First-principles data

α-quartz SiO2 in P3221, P on Si's site next to interstitial H, charge +1, spin 1/2, about C1 symmetry, nucleus: O with 1 P at 1.51 Å and 1 Si at 1.65 Å, 1.51 Å from the atom with the most spin
functional: DD-PBE0 on HSE06 geometries
remark: this charge is never the stable one
¹⁷O Fermi contact term: -61.6 MHz
¹⁷O dipolar hyperfine coupling T (A∥ = a_iso + 2T): -18.5 MHz
¹⁷O quadrupolar coupling constant C_Q: -7.60 MHz
Voronoi spin population of the atom: 0.098 electrons